AgAlSnS4 [I-4, no. 82]
functional: DFT-HSE06
V/N: 24 Å³/atom